O2Rb2Sn (P-1) by DFT (r2SCAN) -> clamped-ion permittivity ε∞ computed with the r2SCAN functional 3.47
Pb4SnTe5 (R-3m) by r2SCAN+rVV10 -> mean atomic volume 33.7 Å³ per atom
Sc5O7 (P-1), (2-11) surface by DFT (r2SCAN) -> surface energy γ 0.90 J/m2
Cu4P3Se4 (P-1) by hybrid DFT (HSE06) -> calculated energy band gap 1.69 eV